First-principles data

bare monoclinic ZrO2(-111), reaction SiH2Cl2 → SiH2Cl* + Cl* (dissociative adsorption), 1.33 nm² cell; r2SCAN+rVV10; new Si-O bond length in the product: 1.62 Å; new Cl-Zr bond length in the product: 2.48 Å
amorphous Si2N2O surface with 1.7 NH2/nm², 3.4 OH/nm² and 3.4 NH/nm², etch step (*NH)(*O)Si(OH)2 + H2O(g) → (*O)Si(OH)3 + *NH2 (H2O breaking the Si-N back bond; once the site has reacted with 1 H2O), Si site, reactant r(Si-O) = 1.62, 1.63, 1.66 Å and r(Si-N) = 1.71 Å, rupture of the 1.71 Å bond, A_cell = 1.18 nm²; r2SCAN+rVV10 (remark: its edge-sharing tetrahedra may be unusually reactive; one patch of a glass that a learned potential made; one site of one small amorphous model; the surface is metastable, as it has a lower form); new Si-O bond length in the product: 1.64 Å; new N-H bond length in the product: 1.01 Å
(110) surface of silicon with every outermost atom terminated by a single hydrogen atom, etch step (*Si)(*SiH)Si(OH)2 + H2O(g) → (*Si)Si(OH)3 + *SiH2 (H2O breaking the Si-Si chain bond; once the site has reacted with 1 H2O), 1.25 nm² supercell; r2SCAN+rVV10; new Si-O bond length in the product: 1.64 Å; new Si-H bond length in the product: 1.48 Å